Relaxed structures from a DFT study of Al on Si's site next to Pt on Si's site in Si (Fd-3m)

They can include metastable forms and reference structures, such as a clean host or a free molecule. Learned potentials proposed many of the starting structures, and made any amorphous part.

A periodic cell (AlPtSi254, charge +1), relaxed in r2SCAN:
256
Lattice="-10.8885 10.8885 10.8885 10.8885 -10.8885 10.8885 10.8885 10.8885 -10.8885" pbc="T T T"
Si 10.885 10.887 -10.887
Si 9.522 9.527 -9.524
Si 10.886 8.168 -8.167
Si 9.528 6.805 -6.806
Si 9.522 12.247 -6.805
Si 10.887 5.444 -5.445
Si 16.327 5.445 -5.443
Si 8.167 8.167 -5.444
Si 5.438 10.883 -5.433
Si 9.53 4.082 -4.083
Si 14.969 4.082 -4.081
Si 6.81 6.806 -4.083
Si 12.249 6.806 -4.084
Si 9.528 9.528 -4.083
Si 6.806 12.251 -4.08
Si 4.083 14.973 -4.083
Si 4.11 9.555 -4.001
Si 5.444 2.721 -2.714
Si 10.89 2.723 -2.722
Si 16.33 2.721 -2.719
Si 2.742 5.434 -2.711
Si 8.17 5.446 -2.723
Si 13.609 5.445 -2.722
Si 5.476 8.176 -2.701
Si 10.887 8.168 -2.721
Si 2.73 10.921 -2.701
Si 8.169 10.891 -2.721
Si 5.446 13.614 -2.721
Si 2.723 16.332 -2.721
Si 9.526 1.364 -1.364
Si 14.97 1.358 -1.356
Si 20.412 1.359 -1.358
Si 6.807 4.087 -1.364
Si 12.249 4.083 -1.361
Si 17.69 4.08 -1.358
Si 4.093 6.833 -1.359
Si 9.53 6.806 -1.359
Si 14.969 6.803 -1.359
Si 1.387 9.538 -1.359
Si 1.36 14.976 -1.359
Si 1.358 20.415 -1.359
Si 6.829 9.532 -1.339
Si 4.087 12.274 -1.339
Si 5.442 -0.001 0
Si 10.887 0.002 -0.003
Si 16.327 -0.004 0.008
Si 2.727 2.721 0.002
Si 8.166 2.722 0.001
Si 13.61 2.723 0
Si 19.052 2.72 0.002
Si 0 5.445 0.009
Si 5.444 5.436 0.002
Si 10.89 5.445 0
Si 16.33 5.442 0.002
Si 2.722 8.167 0.012
Si 8.18 8.167 0.012
Si 13.609 8.165 0
Si 5.446 10.891 0.003
Si 2.721 13.626 0.012
Si 0 16.335 0
Si 2.72 19.054 0
Si 4.079 -1.36 1.359
Si 14.964 -1.367 1.371
Si 1.354 1.363 1.36
Si 6.8 1.364 1.358
Si 12.246 1.363 1.36
Si 17.69 1.358 1.365
Si -1.365 4.08 1.364
Si 4.079 4.086 1.363
Si 9.526 4.087 1.359
Si 14.97 4.079 1.364
Si 1.36 6.805 1.367
Si 6.804 6.813 1.361
Si 12.25 6.804 1.362
Si -1.359 9.524 1.363
Si 4.088 9.533 1.367
Si 9.536 9.529 1.371
Si 1.367 12.25 1.361
Si 6.807 12.253 1.365
Si -1.358 14.971 1.359
Si 4.083 14.982 1.371
Si 1.359 17.695 1.362
Si 5.44 -2.721 2.722
Si 2.721 0.002 2.72
Si 8.163 0.003 2.72
Si 13.599 -0.005 2.728
Si 19.046 -0.004 2.727
Si -0.004 2.721 2.724
Si 5.442 2.723 2.723
Si 10.887 2.726 2.72
Si 16.327 2.715 2.727
Si -2.724 5.442 2.724
Si 2.72 5.445 2.727
Si 8.163 5.443 2.721
Si 13.611 5.443 2.722
Si -0.001 8.166 2.727
Si 5.444 8.167 2.726
Si 10.893 8.164 2.727
Si -2.723 10.887 2.723
Si 2.722 10.889 2.726
Si 8.166 10.888 2.724
Si -0.002 13.609 2.721
Si 5.442 13.611 2.724
Si -2.719 16.332 2.72
Si 2.719 16.338 2.727
Si 4.08 -4.08 4.085
Si 9.525 -4.056 4.073
Si 1.357 -1.358 4.081
Si 6.798 -1.355 4.078
Si 17.683 -1.367 4.09
Si 12.167 -1.333 4.056
Si 4.079 1.363 4.082
Si 9.505 1.386 4.079
Si 14.964 1.352 4.09
Si 1.358 4.082 4.085
Si 6.794 4.093 4.082
Si 12.248 4.084 4.083
Si 17.69 4.079 4.084
Si -1.363 6.803 4.085
Si 4.081 6.808 4.086
Si 9.525 6.807 4.083
Si -4.082 9.524 4.082
Si 1.363 9.526 4.086
Si 6.806 9.529 4.087
Si -1.352 12.24 4.082
Si 4.083 12.252 4.087
Si -4.06 14.95 4.079
Si 1.362 14.971 4.083
Si 2.719 -2.72 5.443
Si 8.154 -2.721 5.444
Si -0.002 0.001 5.444
Si 5.44 0.001 5.444
Si 10.867 0.033 5.435
Si -2.723 2.723 5.444
Si 2.72 2.722 5.445
Si 8.153 2.737 5.444
Si 13.61 2.724 5.444
Si -5.445 5.443 5.444
Si -0.001 5.445 5.445
Si 5.439 5.45 5.447
Si 10.887 5.444 5.443
Si -2.723 8.165 5.445
Si 2.723 8.169 5.446
Si 8.165 8.166 5.446
Si -5.445 10.885 5.444
Si 0.004 10.884 5.447
Si 5.445 10.891 5.445
Si 10.888 10.884 5.446
Si -2.708 13.599 5.444
Si 2.72 13.611 5.446
Si 8.164 13.609 5.439
Si -5.413 16.312 5.435
Al 13.593 -2.738 5.461
Si 9.529 -6.803 6.817
Si 6.798 -4.083 6.806
Si 4.08 -1.362 6.803
Si 9.525 -1.35 6.778
Si 1.359 1.361 6.804
Si 6.805 1.361 6.798
Si 12.249 1.367 6.805
Si -1.362 4.083 6.805
Si 4.083 4.082 6.804
Si 9.525 4.087 6.805
Si -4.085 6.804 6.804
Si 1.361 6.806 6.806
Si 6.804 6.807 6.807
Si 12.249 6.806 6.805
Si -1.363 9.528 6.804
Si 4.085 9.53 6.808
Si 9.525 9.526 6.808
Si 1.362 12.249 6.807
Si -4.084 12.25 6.798
Si 6.806 12.251 6.812
Pt 12.19 -4.141 6.864
Si 8.157 -5.443 8.166
Si 5.438 -2.723 8.166
Si 10.877 -2.701 8.178
Si 2.719 -0.004 8.161
Si 8.164 0.001 8.175
Si 0 2.723 8.164
Si 5.445 2.72 8.168
Si 10.889 2.727 8.165
Si -2.723 5.445 8.164
Si 2.723 5.444 8.167
Si 8.166 5.447 8.166
Si -5.449 8.164 8.161
Si -0.001 8.168 8.167
Si 5.444 8.168 8.168
Si 10.888 8.166 8.166
Si -8.168 10.884 8.166
Si -2.725 10.89 8.168
Si 2.722 10.889 8.168
Si 8.164 10.887 8.169
Si 12.237 -6.803 9.526
Si 9.528 -4.095 9.526
Si 1.362 -1.36 9.529
Si 6.803 -1.364 9.525
Si -1.358 1.364 9.528
Si 4.083 1.351 9.518
Si 9.53 1.364 9.524
Si -4.081 4.087 9.528
Si 1.36 4.082 9.524
Si 6.807 4.083 9.524
Si -6.806 6.807 9.529
Si -1.364 6.806 9.524
Si 4.083 6.805 9.527
Si 9.526 6.806 9.528
Si -4.094 9.529 9.518
Si 1.36 9.528 9.527
Si 6.801 9.527 9.532
Si -6.81 12.248 9.525
Si 8.164 -2.716 10.89
Si -0.002 0.002 10.891
Si 5.442 -0.001 10.888
Si 10.879 0.001 10.891
Si -2.723 2.722 10.888
Si 2.721 2.71 10.874
Si 8.165 2.723 10.889
Si -5.444 5.443 10.891
Si 0.001 5.446 10.884
Si 5.446 5.444 10.885
Si -2.735 8.167 10.874
Si 2.722 8.167 10.887
Si 8.166 8.167 10.888
Si 6.806 -4.089 12.248
Si 4.083 -1.364 12.248
Si 6.807 1.357 12.247
Si -1.359 4.087 12.247
Si 4.087 4.062 12.226
Si 1.36 6.806 12.244
Si 6.806 6.803 12.248
Si -1.383 9.532 12.226
Si 1.367 1.362 12.25
Si -4.084 6.813 12.25
Si 5.445 -2.722 13.609
Si 2.722 -0.003 13.61
Si -0.009 2.721 13.61
Si 5.446 2.72 13.608
Si -2.725 5.436 13.61
Si 2.73 5.424 13.578
Si -0.022 8.176 13.578
Si 5.438 8.156 13.616
Si 4.11 6.724 14.944
Si 4.085 -4.086 14.97
Si 1.363 -1.363 14.974
Si -1.359 1.36 14.975
Si 4.088 1.355 14.967
Si -4.086 4.086 14.975
Si 1.387 4.082 14.961
Si 2.723 -2.724 16.331
Si 2.722 2.711 16.332
Si -0.012 5.434 16.312
Si 4.081 -1.363 17.691
Si 1.36 1.355 17.694
Si 4.093 4.082 17.667
Si 0 2.714 19.054

A periodic cell (AlPtSi254, net moment 1 μB), relaxed in r2SCAN:
256
Lattice="-10.8885 10.8885 10.8885 10.8885 -10.8885 10.8885 10.8885 10.8885 -10.8885" pbc="T T T"
Si 9.526 9.529 -9.525
Si 10.887 8.167 -8.165
Si 8.165 10.89 -8.165
Si 9.525 6.807 -6.802
Si 14.969 6.803 -6.802
Si 6.806 9.529 -6.803
Si 12.248 9.526 -6.803
Si 6.805 14.969 -6.807
Si 10.881 5.442 -5.441
Si 16.333 5.442 -5.444
Si 8.168 8.169 -5.441
Si 13.608 8.163 -5.442
Si 5.443 10.889 -5.443
Si 8.164 13.609 -5.446
Si 14.97 4.084 -4.082
Si 6.805 6.807 -4.082
Si 12.245 6.805 -4.079
Si 4.084 9.528 -4.08
Si 9.531 9.528 -4.078
Si 6.805 12.248 -4.082
Si 4.083 14.967 -4.08
Si 5.446 2.717 -2.716
Si 10.881 2.725 -2.724
Si 16.333 2.722 -2.724
Si 8.165 5.446 -2.72
Si 13.61 5.446 -2.72
Si 5.447 8.168 -2.719
Si 10.894 8.172 -2.712
Si 2.72 10.888 -2.719
Si 8.167 10.89 -2.721
Si 5.443 13.607 -2.72
Si 2.721 16.313 -2.705
Si 4.083 1.358 -1.356
Si 9.525 1.364 -1.359
Si 14.969 1.364 -1.363
Si 1.367 4.079 -1.365
Si 6.805 4.084 -1.359
Si 12.245 4.087 -1.361
Si 4.087 6.799 -1.367
Si 9.53 6.808 -1.359
Si 1.358 9.526 -1.359
Si 6.811 9.527 -1.357
Si 4.083 12.247 -1.358
Si 6.804 14.968 -1.359
Si 1.355 20.409 -1.352
Si 1.358 14.959 -1.349
Si 4.078 17.668 -1.336
Si 0 0 0.004
Si 5.444 -0.001 0.005
Si 10.887 0.001 0
Si 16.328 0.004 0.002
Si 2.725 2.721 0.003
Si 8.168 2.725 0.003
Si 13.608 2.724 -0.003
Si 0.003 5.442 -0.003
Si 5.447 5.447 0.002
Si 10.894 5.454 0.006
Si 2.721 8.162 -0.004
Si 8.179 8.173 0.007
Si 5.447 10.887 0.002
Si 2.72 13.602 0.008
Si -0.001 16.331 0.002
Si 5.445 16.317 0.017
Si 2.721 19.05 0.007
Si 4.081 -1.361 1.365
Si 9.526 -1.359 1.363
Si 14.969 -1.358 1.361
Si 1.364 1.359 1.363
Si 6.806 1.363 1.363
Si 12.248 1.363 1.36
Si 17.696 1.361 1.358
Si -1.351 4.075 1.359
Si 4.084 4.086 1.362
Si 9.531 4.088 1.362
Si 14.971 4.083 1.358
Si 1.358 6.807 1.36
Si 6.811 6.81 1.361
Si 12.258 6.819 1.369
Si 4.084 9.524 1.358
Si 9.548 9.535 1.369
Si 1.356 12.245 1.365
Si 6.808 12.248 1.363
Si -1.364 14.972 1.362
Si 4.08 14.961 1.372
Si 1.358 17.691 1.367
Si 5.439 -2.72 2.726
Si 10.888 -2.718 2.722
Si 16.333 -2.717 2.721
Si 2.721 -0.001 2.724
Si 8.165 0.001 2.723
Si 13.61 0.002 2.721
Si 0.004 2.717 2.724
Si 5.443 2.723 2.723
Si 10.888 2.724 2.722
Si 16.333 2.723 2.718
Si -2.711 5.431 2.72
Si 2.72 5.447 2.722
Si 8.167 5.445 2.724
Si 13.612 5.444 2.722
Si -0.008 8.17 2.72
Si 5.447 8.168 2.721
Si 10.903 8.176 2.741
Si 2.72 10.886 2.72
Si 8.173 10.889 2.723
Si -0.006 13.609 2.725
Si 5.447 13.605 2.726
Si 2.72 16.329 2.727
Si 14.971 -4.079 4.08
Si 6.808 -1.365 4.083
Si 12.252 -1.36 4.082
Si -1.361 1.36 4.084
Si 4.084 1.36 4.084
Si 9.528 1.362 4.082
Si 14.972 1.361 4.082
Si 1.36 4.084 4.082
Si 6.805 4.084 4.082
Si 12.25 4.083 4.083
Si -1.366 6.805 4.08
Si 4.083 6.808 4.081
Si 9.53 6.806 4.083
Si 14.97 6.802 4.087
Si 1.356 9.531 4.079
Si 6.808 9.529 4.082
Si -1.371 12.25 4.084
Si 4.081 12.249 4.083
Si 1.355 14.971 4.086
Si 12.246 9.51 4.151
Si 16.334 -5.438 5.439
Si 8.173 -2.728 5.444
Si 13.613 -2.719 5.444
Si 0 -0.001 5.446
Si 5.445 -0.004 5.445
Si 10.893 0.001 5.44
Si 2.721 2.722 5.444
Si 8.164 2.721 5.443
Si 13.61 2.722 5.445
Si -0.003 5.446 5.443
Si 5.443 5.446 5.441
Si 10.886 5.439 5.446
Si 16.331 5.44 5.444
Si 2.72 8.174 5.436
Si 8.167 8.166 5.444
Si -0.006 10.891 5.443
Si 5.447 10.893 5.439
Si -2.745 13.602 5.436
Si 2.719 13.611 5.445
Si 13.596 8.13 5.473
Si -2.727 8.165 5.452
Si -5.48 10.811 5.526
Si 10.871 10.873 5.463
Si 6.808 -4.087 6.804
Si 12.255 -4.087 6.801
Si 4.082 -1.364 6.806
Si 9.537 -1.364 6.797
Si 1.362 1.36 6.805
Si 6.805 1.36 6.803
Si 12.249 1.36 6.807
Si -1.364 4.081 6.802
Si 4.083 4.086 6.801
Si 9.525 4.079 6.804
Si -4.085 6.797 6.809
Si 1.358 6.817 6.793
Si 6.804 6.807 6.801
Si 12.244 6.777 6.828
Si -1.364 9.528 6.805
Si 4.08 9.538 6.795
Si 9.51 9.526 6.823
Si -4.097 12.237 6.809
Si 1.355 12.253 6.805
Si 6.806 12.251 6.804
Si -1.378 14.966 6.8
Si -6.827 9.458 6.863
Si 2.721 5.461 8.147
Si 13.613 -5.454 8.157
Si 8.173 -5.448 8.163
Si 5.447 -2.725 8.165
Si 10.891 -2.726 8.164
Si 2.723 0 8.166
Si 8.177 -0.002 8.153
Si -0.003 2.723 8.161
Si 5.442 2.722 8.162
Si 10.885 2.721 8.169
Si -2.721 5.439 8.168
Si 8.167 5.446 8.161
Si -5.437 8.128 8.205
Si -0.001 8.168 8.165
Si 5.445 8.183 8.151
Si 10.886 8.162 8.17
Si -8.166 10.877 8.18
Si -2.722 10.882 8.173
Si 2.72 10.893 8.163
Si 8.157 10.89 8.176
Si 6.808 -6.807 9.524
Si 4.083 -4.079 9.532
Si 9.53 -4.085 9.526
Si 1.369 -1.354 9.541
Si 6.821 -1.361 9.508
Si -1.358 1.36 9.528
Si 4.081 1.364 9.525
Si 9.523 1.358 9.528
Si 1.356 4.106 9.499
Si 6.803 4.087 9.519
Si -1.364 6.808 9.526
Si 4.078 6.831 9.502
Si 9.524 6.804 9.53
Si -4.084 9.523 9.535
Si 1.358 9.533 9.524
Si 6.798 9.531 9.532
Si 8.173 -8.167 10.883
Si 5.447 -5.446 10.886
Si 2.74 -2.705 10.906
Si 8.164 -2.724 10.887
Si 0.015 0.019 10.898
Si 5.461 -0.005 10.864
Si 10.881 -0.002 10.892
Si -2.721 2.721 10.888
Si 8.161 2.73 10.888
Si 2.708 2.75 10.853
Si -0.003 5.447 10.885
Si 5.451 5.483 10.85
Si -2.722 8.166 10.894
Si 2.721 8.174 10.883
Si 8.167 8.172 10.888
Si 6.821 -4.102 12.25
Si 4.154 -1.366 12.245
Si 1.357 1.429 12.233
Si 6.786 1.361 12.244
Si -1.378 4.101 12.248
Si 4.062 4.141 12.181
Si 1.355 6.815 12.243
Si 6.804 6.813 12.246
Si 9.512 -1.357 12.254
Si -4.091 6.81 12.254
Si 5.408 2.803 13.534
Si 5.462 -2.747 13.606
Si 8.144 0.008 13.619
Si -0.018 2.741 13.595
Si -2.732 5.453 13.612
Si 2.722 5.458 13.599
Si 8.166 5.451 13.605
Al 2.78 0.072 13.683
Si 1.378 4.067 14.946
Si 6.786 -1.368 14.972
Si -1.352 1.36 14.971
Pt 4.266 1.427 15.039
Si -4.082 4.082 14.974
Si 6.791 4.087 14.959
Si -1.353 6.799 14.968
Si -2.717 2.718 16.329
Si 2.755 2.687 16.297
Si 0.016 5.433 16.33
Si 1.378 1.335 17.678
Si -1.351 4.077 17.688
Si 4.098 4.066 17.677
Si 0.016 2.719 19.044
Si -1.353 1.357 20.409

A periodic cell (AlPtSi254, charge -1), relaxed in r2SCAN:
256
Lattice="-10.8885 10.8885 10.8885 10.8885 -10.8885 10.8885 10.8885 10.8885 -10.8885" pbc="T T T"
Si 9.526 9.532 -9.524
Si 10.888 8.169 -8.163
Si 8.164 10.89 -8.165
Si 9.526 6.811 -6.806
Si 14.969 6.801 -6.801
Si 6.805 9.529 -6.802
Si 10.871 5.438 -5.44
Si 8.168 8.169 -5.44
Si 13.606 8.161 -5.441
Si 5.443 10.889 -5.441
Si 8.162 13.609 -5.447
Si 5.442 16.33 -5.444
Si 14.968 4.085 -4.081
Si 6.802 6.805 -4.086
Si 12.24 6.801 -4.079
Si 4.082 9.527 -4.078
Si 9.531 9.527 -4.077
Si 6.806 12.247 -4.08
Si 4.084 14.967 -4.079
Si 10.871 2.726 -2.728
Si 8.162 5.445 -2.721
Si 13.61 5.449 -2.717
Si 5.449 8.167 -2.719
Si 10.896 8.173 -2.709
Si 2.718 10.887 -2.716
Si 8.17 10.891 -2.718
Si 5.443 13.606 -2.718
Si 2.72 16.309 -2.701
Si 9.526 1.36 -1.355
Si 14.969 1.365 -1.365
Si 1.37 4.077 -1.37
Si 6.802 4.08 -1.361
Si 12.24 4.087 -1.365
Si 4.085 6.794 -1.372
Si 9.529 6.806 -1.36
Si 6.813 9.527 -1.355
Si 4.082 12.245 -1.355
Si 6.806 14.963 -1.354
Si 1.357 14.956 -1.348
Si 4.08 17.643 -1.31
Si 1.354 20.408 -1.348
Si 0 0 0.006
Si 5.445 -0.002 0.005
Si 10.888 0.003 0.003
Si 16.328 0.005 0
Si 2.727 2.721 0
Si 8.168 2.726 0.003
Si 13.606 2.725 -0.005
Si 5.449 5.447 0.001
Si 10.896 5.457 0.007
Si 2.72 8.159 -0.007
Si 8.185 8.176 0.01
Si 5.448 10.887 0.003
Si 2.717 13.598 0.012
Si -0.003 16.33 0.003
Si 5.446 16.3 0.034
Si 2.721 19.046 0.011
Si 4.082 -1.362 1.365
Si 9.526 -1.358 1.366
Si 14.97 -1.357 1.36
Si 1.365 1.361 1.362
Si 6.805 1.364 1.363
Si 12.251 1.363 1.362
Si 17.698 1.363 1.355
Si -1.351 4.076 1.358
Si 4.082 4.088 1.361
Si 9.531 4.09 1.361
Si 14.97 4.085 1.356
Si 1.352 6.81 1.36
Si 6.813 6.811 1.361
Si 12.26 6.823 1.37
Si 4.082 9.523 1.357
Si 9.559 9.537 1.371
Si 1.348 12.244 1.367
Si 6.813 12.246 1.365
Si 4.079 14.95 1.383
Si 1.357 17.689 1.369
Si 5.439 -2.723 2.727
Si 10.888 -2.717 2.722
Si 16.333 -2.718 2.72
Si 2.723 0 2.725
Si 8.164 0.001 2.724
Si 13.612 0.002 2.722
Si 0.004 2.718 2.723
Si 5.443 2.725 2.723
Si 10.889 2.724 2.722
Si 16.333 2.723 2.716
Si -2.712 5.433 2.719
Si 2.718 5.45 2.721
Si 8.17 5.448 2.725
Si 13.614 5.446 2.723
Si -0.019 8.175 2.719
Si 5.448 8.17 2.721
Si 2.717 10.886 2.719
Si 8.183 10.89 2.724
Si -0.016 13.607 2.726
Si 5.449 13.6 2.732
Si 2.717 16.326 2.73
Si 10.917 8.184 2.75
Si 1.362 -1.361 4.085
Si 6.81 -1.367 4.085
Si 12.254 -1.36 4.083
Si -1.361 1.36 4.084
Si 4.086 1.36 4.084
Si 9.528 1.362 4.083
Si 14.974 1.362 4.083
Si 1.361 4.085 4.083
Si 6.806 4.086 4.081
Si 12.251 4.084 4.082
Si 17.692 4.082 4.081
Si -1.37 6.806 4.084
Si 4.082 6.811 4.079
Si 9.537 6.81 4.08
Si 14.968 6.806 4.09
Si 1.348 9.533 4.077
Si 6.813 9.531 4.08
Si -1.389 12.25 4.084
Si 4.08 12.249 4.082
Si 1.348 14.968 4.087
Si 8.177 -2.732 5.443
Si 13.615 -2.722 5.443
Si 0 0 5.446
Si 5.445 -0.007 5.445
Si 10.893 0 5.441
Si 2.722 2.722 5.444
Si 8.162 2.719 5.443
Si 13.611 2.722 5.445
Si -0.005 5.447 5.441
Si 5.443 5.448 5.44
Si 10.885 5.436 5.446
Si 2.717 8.178 5.432
Si 8.172 8.168 5.442
Si -0.016 10.892 5.441
Si 5.449 10.898 5.434
Si -2.781 13.594 5.428
Si 2.716 13.611 5.445
Si 13.591 8.128 5.481
Si -2.735 8.168 5.45
Si 10.885 10.866 5.463
Si -5.548 10.768 5.584
Si 6.811 -4.088 6.805
Si 12.258 -4.093 6.799
Si 4.082 -1.366 6.807
Si 9.537 -1.365 6.799
Si 1.363 1.36 6.806
Si 6.804 1.358 6.804
Si 12.249 1.36 6.807
Si -1.364 4.079 6.801
Si 4.084 4.087 6.801
Si 9.525 4.078 6.802
Si -4.083 6.792 6.815
Si 1.357 6.818 6.79
Si 6.806 6.812 6.797
Si 12.243 6.772 6.83
Si -1.368 9.526 6.808
Si 4.079 9.55 6.784
Si 9.516 9.529 6.82
Si -4.115 12.206 6.81
Si 1.348 12.254 6.802
Si 6.811 12.254 6.802
Si -1.398 14.956 6.79
Si -6.824 9.401 6.918
Si 13.622 -5.466 8.144
Si 2.72 5.465 8.143
Si 5.446 8.201 8.134
Si 8.18 -5.451 8.16
Si 5.448 -2.725 8.167
Si 10.893 -2.73 8.163
Si 2.726 0 8.169
Si 8.176 -0.003 8.155
Si -0.004 2.723 8.159
Si 5.442 2.722 8.163
Si 10.884 2.719 8.169
Si -2.72 5.435 8.169
Si 8.168 5.447 8.157
Si -5.436 8.091 8.241
Si -0.003 8.169 8.164
Si 10.886 8.161 8.171
Si -8.166 10.866 8.182
Si -2.723 10.884 8.176
Si 2.717 10.896 8.159
Si 8.161 10.892 8.174
Si -5.439 13.599 8.168
Si 5.446 13.612 8.163
Si 6.811 -6.805 9.523
Si 4.081 -4.074 9.537
Si 9.528 -4.083 9.528
Si 1.371 -1.353 9.545
Si 6.815 -1.355 9.514
Si 12.24 -1.363 9.533
Si -1.352 1.358 9.533
Si 4.08 1.368 9.529
Si 9.519 1.362 9.528
Si 1.355 4.107 9.494
Si 6.805 4.093 9.514
Si -1.364 6.807 9.527
Si 9.525 6.805 9.53
Si 4.08 6.856 9.477
Si -4.082 9.518 9.54
Si 1.357 9.535 9.523
Si 6.8 9.536 9.528
Si -6.806 12.243 9.529
Si 2.703 2.759 10.85
Si 5.453 5.518 10.813
Si 8.177 -8.168 10.879
Si 5.448 -5.444 10.886
Si 10.893 -5.448 10.881
Si 2.747 -2.695 10.916
Si 8.16 -2.723 10.888
Si 0.029 0.028 10.906
Si 5.46 0.001 10.873
Si 10.869 -0.003 10.897
Si -2.717 2.72 10.89
Si 8.155 2.728 10.89
Si -0.003 5.448 10.884
Si -2.721 8.164 10.898
Si 2.721 8.177 10.88
Si 8.167 8.176 10.887
Si 4.065 4.196 12.123
Si 1.386 1.416 12.25
Si 9.521 4.086 12.248
Si 1.355 6.818 12.242
Si 6.806 6.818 12.24
Si 6.815 -4.097 12.256
Si 4.144 -1.345 12.265
Si 9.489 -1.346 12.265
Si 6.76 1.394 12.252
Si -1.372 4.098 12.252
Si -4.089 6.806 12.259
Si 5.342 2.861 13.488
Si 5.46 -2.737 13.611
Si 8.107 0.017 13.628
Si -0.003 2.74 13.589
Si -2.727 5.451 13.614
Si 2.723 5.459 13.588
Si 8.166 5.454 13.606
Al 2.836 0.13 13.74
Si 1.408 4.046 14.948
Si 6.774 4.088 14.928
Si 1.386 -1.361 15.027
Si 6.759 -1.358 15.005
Si -1.336 1.359 14.97
Pt 4.396 1.438 15.047
Si -4.078 4.079 14.976
Si -1.344 6.792 14.972
Si 4.082 6.807 14.965
Si 2.816 2.636 16.248
Si -2.707 2.716 16.327
Si -5.442 5.44 16.334
Si 0.035 5.419 16.319
Si 5.449 5.445 16.321
Si 1.408 1.337 17.658
Si 4.101 4.049 17.66
Si -1.339 4.074 17.685
Si 0.034 2.708 19.031
Si -1.344 1.361 20.403
